orthorhombic ZrTaMo [Cmme, orthorhombic], superlattice with a 2 + 2 repeat | DFT (PBE) | average distance from Zr to its 14 nearest neighbors 3.145 Å